{"compound": "zero-bias MIM junction of FE ZrO2(001) (Pca2_1) with Mo(110) on both sides", "system": "8 cation planes thick, bcc Mo strained to fit the film, abrupt single-domain model, polarization counted from cubic fluorite, with 1 O added for each outermost cation at its top interface, polarized away from the top interface", "method": "RPBE on r²SCAN+rVV10 geometries", "remark": "not checked against measurements", "electron barrier shift ΔΦe at the upper interface (nonstoichiometric minus stoichiometric) [eV]": 0.22}
{"compound": "short-circuited metal-insulator-metal stack (metal: W(110), insulator: wurtzite Al0.67Sc0.33N(0001))", "system": "8 cation planes thick, ordered alloy with zigzag chains of the rarer cation, bcc W strained to fit the film, abrupt single-domain model, with 2/3 N added for each outermost cation at its top interface, polarized away from the top interface", "method": "RPBE on r²SCAN+rVV10 geometries", "remark": "not checked against measurements; an electrode reconstructed", "electron barrier shift ΔΦe at the upper interface (nonstoichiometric minus stoichiometric) [eV]": 0.86}
{"compound": "a shorted capacitor of polar (Pca21) Hf0.5Zr0.5O2 (111) between Ir(111) electrodes", "system": "6 cation planes thick, ordered alloy, fcc Ir strained to fit the film, abrupt single-domain model, polarization counted from cubic fluorite, with 1/2 O removed and 1/2 F added for each outermost cation at its top interface, polarized toward the top interface", "method": "PBEsol on r²SCAN+rVV10 geometries", "remark": "not checked against measurements", "electron barrier shift ΔΦe at the upper interface (nonstoichiometric minus stoichiometric) [eV]": -0.21}
{"compound": "a shorted capacitor of wurtzite Al0.67Sc0.33N (0001) between Mo(110) electrodes", "system": "8 cation planes thick, ordered alloy with zigzag chains of the rarer cation, bcc Mo strained to fit the film, single domain, with 1/3 O added for each outermost cation at its top interface, polarized away from the top interface", "method": "r²SCAN+rVV10", "remark": "not checked against measurements; an interface reacted", "electron barrier shift ΔΦe at the upper interface (nonstoichiometric minus stoichiometric) [eV]": 0.35}
{"compound": "a shorted capacitor of polar (Pca21) Hf0.5Zr0.5O2 (001) between Si-ended CoSi2(001) electrodes", "system": "8 cation planes thick, ordered alloy, fluorite-type CoSi2 strained to fit the film, abrupt single-domain model, polarization counted from cubic fluorite, with 1/2 O added for each outermost cation at its top interface, polarized toward the top interface", "method": "r²SCAN+rVV10", "remark": "not checked against measurements; the electrode is strained by up to 5.1%", "electron barrier shift ΔΦe at the upper interface (nonstoichiometric minus stoichiometric) [eV]": -0.47}
{"compound": "(001)-oriented polar orthorhombic Hf0.5Zr0.5O2 (space group Pca2_1) between short-circuited oxygen-terminated IrO2(100) electrodes", "system": "8 cation planes thick, ordered alloy, rutile IrO2 strained to fit the film, abrupt single-domain model, polarization counted from cubic fluorite, with 1/2 O removed and 1/2 F added for each outermost cation at its top interface, polarized away from the top interface", "method": "r²SCAN+rVV10", "remark": "not checked against measurements; the reference film became distorted at an interface", "electron barrier shift ΔΦe at the upper interface (nonstoichiometric minus stoichiometric) [eV]": -0.76}
{"compound": "a shorted capacitor of polar (Pca21) Hf0.5Zr0.5O2 (001) between W(110) electrodes", "system": "8 cation planes thick, ordered alloy, bcc W strained to fit the film, abrupt single-domain model, polarization counted from cubic fluorite, with V in place of all the outermost cations and 1/2 O added for each outermost cation at its top interface, polarized away from the top interface", "method": "RPBE on r²SCAN+rVV10 geometries", "remark": "not checked against measurements; sensitive to spin", "electron barrier shift ΔΦe at the upper interface (nonstoichiometric minus stoichiometric) [eV]": 0.45}
{"compound": "zero-bias MIM junction of FE ZrO2(001) (Pca2_1) with W(110) on both sides", "system": "8 cation planes thick, bcc W strained to fit the film, abrupt single-domain model, polarization counted from cubic fluorite, with 1/2 O removed and 1/2 N added for each outermost cation at its top interface, polarized toward the top interface", "method": "r²SCAN+rVV10", "remark": "not checked against measurements", "electron barrier shift ΔΦe at the upper interface (nonstoichiometric minus stoichiometric) [eV]": -0.58}